Computed values

*OH → *H + *O on Ru(0001), O precoverage 7.9 atoms/nm², simulation cell of 1.02 nm² in the surface plane
functional: rev-vdW-DF2
O-H distance in the transition state (breaking bond): 1.33 Å
magnitude of the transition state's imaginary frequency (rigid slab): 1359 cm-1
net Bader charge on the adsorbate in the transition state: -0.57 e
zero-point correction to the forward barrier: -0.14 eV

HCOOH* → HCOO* + H* on Mo(111)
functional: rev-vdW-DF2
O-H distance in the transition state (breaking bond): 1.30 Å
magnitude of the transition state's imaginary frequency (rigid slab): 1344 cm-1
net Bader charge on the adsorbate in the transition state: -1.14 e
zero-point correction to the forward barrier: -0.18 eV